Simulation summary

| Crystal | Space group | Case | Method | Remark | Electron affinity χ [eV] |
|---|---|---|---|---|---|
| vanadium dioxide | P-1 | (1 0 0) surface plane, 13.8-Å-thick slab | DFT (r2SCAN) | - | 4.53 |
| SrGeF | - | (11-20) film, about 8 Å thick (on the ordered crystal's own axes), with Si for the outermost Ge | BLYP | - | 2.20 |
| yttrium sesquiselenide | Fddd | (0 0 1) surface plane, 6.0-Å-thick slab | SG4 | - | 3.15 |
| GaAl4N5 | Immm | (0 0 1) surface plane, 21.7-Å-thick slab | HISS | - | 2.65 |
| BaSrTe2 | R3m | (11-20) surface plane, 7.0-Å-thick slab | DFT (PBEsol) | - | 2.30 |
| BaMgAsF | - | (100) film, about 11 Å thick (on the ordered crystal's own axes), with Sb for the outermost As | DFT (PBEsol) | - | 2.80 |
| LiMgH3 | R-3 | (11-20) surface plane, 7.4-Å-thick slab | DFT (PBEsol) | - | 2.18 |
| strontium hydride iodide | - | S incorporated on the I sublattice in a sheet, 1 out of 8 | DFT (PBEsol) | - | 5.84 |
| BiSF | - | O substituting for S in a sheet, 25% O | MS0 | doubtful | 5.22 |
| UGeO4 | I41/a | (001) surface, 5.5 Å film | DFT (r2SCAN) | doubtful: the cell isn't fully relaxed | 3.99 |
| K2MgH4 | I4/mmm | (001) surface, 13.4 Å film | BEEF-vdW | - | 1.48 |
| CdHgTe2 | P3m1 | (11-20) surface plane, 9.2-Å-thick slab | hybrid DFT (HSE06) | - | 3.83 |
| SrGaBi | Pnma | (0 1 0) surface plane, 9.7-Å-thick slab | DFT (r2SCAN) | - | 3.62 |
| SnHg3S4 | I-42m | (1 0 0) surface plane, 15.0-Å-thick slab | DFT (PBEsol) | - | 4.35 |
| Ca2ZrSnS6 | P2_1/c | (0 1 0) surface plane, 3.5-Å-thick slab | DFT (PBEsol) | - | 4.43 |
| HgZn2S3 | R3m | (11-20) surface plane, 3.9-Å-thick slab | HSEsol | - | 3.42 |